Calculated properties

TiMo3N2 (Imm2), (010) surface, 8.4 Å film by GGA-PBEsol → density of states N(E) averaged over approximately EF ± 0.2 eV 0.621 states/eV per atom